Q: What does WC give for SrPbHf₂O₆ [P4/mmm, tetragonal]?
A: The calculated VBM–CBM gap is 3.13 eV.

Task: estimate the HSE06@PBE result for Sn₂GeSiO₈ [Pm, monoclinic] (+1.5% biaxial strain in the (001) plane).
Answer: calculated VBM–CBM gap 3.17 eV

Q: What does HSE06@PBE give for Mg₂CdHgTe₄ [Cm, monoclinic] (-1% biaxial strain in the (010) plane)?
A: The calculated VBM–CBM gap is 1.62 eV.

Q: What does DFT-r2SCAN give for InGa₄P₄Sb [R3m, rhombohedral] (+0.5% uniaxial strain along [0001]) (remark: doubtful: so small a gap may close between the k-points)?
A: The calculated VBM–CBM gap is 0.03 eV.

Task: estimate the PW91 result for CaAu5 [F-43m].
Answer: calculated VBM–CBM gap 0.00 eV
In the lab, CaAu5 (F-43m) shows a band gap of 0 eV (AuBe5 type, a metal, no gap).

Task: estimate the DFT (LDA) result for InGaNAs [Cm].
Answer: calculated VBM–CBM gap 0.00 eV

Q: What does vdW-DF2 give for Ge2BiSb3Se8 [Cm]?
A: The calculated VBM–CBM gap is 0.30 eV.

Q: What does DFT-PBE give for SnSiC2 [P-4m2] (+0.8% biaxial strain in the (001) plane)?
A: The calculated VBM–CBM gap is 1.21 eV.